Computed values

Compound  Space group  Case  Theory  Remark  Result
wurtzite CdSe  -  Ptᵢ center  DD-RSH-CAM  a lower state may be missing; this method missed its lab check on levels  zero phonon line (electron capture at charge +1) 1.23 eV; relaxation energy (electron capture at charge +1) 0.54 eV; emission peak if radiative (electron capture at charge +1) 0.69 eV; emission width at 300 K (electron capture at charge +1) 0.40 eV
GaAl7N8  Cm  K on Ga's site, an ordered alloy  r²SCAN with HSE06 band edges + a polaron self-interaction correction  -  zero phonon line (electron capture at charge -1) 2.66 eV; relaxation energy (electron capture at charge -1) 0.80 eV; mean phonon energy (electron capture at charge -1) 74 meV; lower bound on the Huang Rhys factor (electron capture at charge -1) 10.8; classical barrier to nonradiative capture (electron capture at charge -1) 1.08 eV; emission width at 300 K (electron capture at charge -1) 0.61 eV
MgZn7Se8  F-43m  Ru on Zn's site, an ordered alloy, on the 4b site with 4 Se neighbours at a mean 2.47 Å  DD-RSH-CAM  -  zero phonon line (hole capture at charge -1) 2.35 eV; relaxation energy (hole capture at charge -1) 0.18 eV; mean phonon energy (hole capture at charge -1) 27 meV; lower bound on the Huang Rhys factor (hole capture at charge -1) 6.8; classical barrier to nonradiative capture (hole capture at charge -1) 6.54 eV; emission peak if radiative (hole capture at charge -1) 2.17 eV
inverse spinel SnZn₂O₄  #91  Gd_Sn center  DD-RSH-CAM  a charge may not be stable; this method missed its lab check on levels  zero phonon line (electron capture at charge 0) 2.88 eV; relaxation energy (electron capture at charge 0) 1.48 eV; mean phonon energy (electron capture at charge 0) 44 meV; lower bound on the Huang Rhys factor (electron capture at charge 0) 33.7; classical barrier to nonradiative capture (electron capture at charge 0) 0.33 eV; emission peak if radiative (electron capture at charge 0) 1.40 eV
cubic AlGa₇As₈  #216  Znᵢ center, an ordered alloy  DD-RSH-CAM  a lower state may be missing; a charge may not be stable; this method missed its lab check on levels  zero phonon line (hole capture at charge +1) 1.12 eV; relaxation energy (hole capture at charge +1) 0.46 eV; emission peak if radiative (hole capture at charge +1) 0.66 eV; emission width at 300 K (hole capture at charge +1) 0.37 eV
YAG (Al₅Y₃O₁₂)  #230  Re_Al center, on the 16a site with 6 O neighbours at a mean 1.92 Å  hybrid DFT (HSE06)  -  zero phonon line (electron capture at charge +2) 4.14 eV; relaxation energy (electron capture at charge +2) 1.02 eV; mean phonon energy (electron capture at charge +2) 92 meV; lower bound on the Huang Rhys factor (electron capture at charge +2) 11.1; classical barrier to nonradiative capture (electron capture at charge +2) 2.37 eV; emission peak if radiative (electron capture at charge +2) 3.12 eV
ZrHfO₄  #2  Agᵢ center, an ordered alloy  DD-RSH-CAM  a lower state may be missing; the carriers may be the host's own; this method missed its lab check on levels  zero phonon line (electron capture at charge +2) 4.36 eV; relaxation energy (electron capture at charge +2) 1.53 eV; mean phonon energy (electron capture at charge +2) 63 meV; classical barrier to nonradiative capture (electron capture at charge +2) 1.31 eV; emission peak if radiative (electron capture at charge +2) 2.83 eV; emission width at 300 K (electron capture at charge +2) 0.80 eV
tetragonal AlInP₂  #115  Ruᵢ center  r²SCAN with HSE06 band edges  a lower state may be missing  zero phonon line (electron capture at charge +1) 1.16 eV; relaxation energy (electron capture at charge +1) 0.27 eV; mean phonon energy (electron capture at charge +1) 29 meV; lower bound on the Huang Rhys factor (electron capture at charge +1) 9.3; classical barrier to nonradiative capture (electron capture at charge +1) 0.75 eV; emission width at 300 K (electron capture at charge +1) 0.29 eV